| Crystal | Symmetry | Case | Method | Remark | Result |
|---|---|---|---|---|---|
| hexagonal boron nitride | - | N–N complex (N(B)–N(B)), defect charge -1, spin quantum number S = 1/2, quasi-C1 symmetry, lattice fixed at experiment | r2SCAN on HSE06 geometries | a lower, rearranged state exists | spin population summed over all B atoms 0.15 electrons; spin population summed over all N atoms 0.85 electrons |
| hafnium orthosilicate (HfSiO4) | I41/amd, no. 141 | Si–B complex (Si(Hf)–B(Si)), defect charge 0, electron spin 1/2, point symmetry ~C1 | DD-PBE0 on HSE06 geometries | a lower, rearranged state exists | spin population summed over all B atoms 0.00 electrons; spin population summed over all Hf atoms -0.01 electrons; spin population summed over all O atoms 1.01 electrons; spin population summed over all Si atoms 0.00 electrons |
| zinc-blende Si0.5Ge0.5 | F-43m, no. 216 | F–B complex (F(i)–B(Ge)), chemically ordered alloy, defect charge -1, total spin 1/2, approximate point group Cs | HSE06 | this charge is never the stable one; probably depends on the cell's size | spin population summed over all B atoms 0.00 electrons; spin population summed over all F atoms 0.04 electrons; spin population summed over all Ge atoms 0.59 electrons; spin population summed over all Si atoms 0.37 electrons |
| diamond (carbon) | - | B–B complex (B(C)–B(C)), defect charge -1, electron spin 1/2, symmetry close to trigonal D3d | r2SCAN on HSE06 geometries | - | spin population summed over all B atoms 0.60 electrons; spin population summed over all C atoms 0.40 electrons |